DFT results

HSE06+D3(BJ) gives S substituting for Cl (site 1 of 3) in Ru2Cl5Br [Amm2] (1 in 20) an electronic density of states near the Fermi level (within about 0.4 eV) of 0.305 states/eV per atom.
rev-vdW-DF2 predicts that a sheet of InSbSe [Cm] (2 layers) (remark: doubtful) has an ionization potential of 4.76 eV.